First-principles data

Formula, Functional, Remark, Migration energy of the Ru–vacancy pair on Rh sites along [1-10] [eV], Migration energy of the Ru–vacancy pair on Rh sites along [11-2] [eV]
Ru diffusion along the Σ3 (111)[1-10] symmetric tilt grain boundary in fcc Rh, DFT-PBEsol, the same calculation in r2SCAN missed its lab check, 2.11, 2.11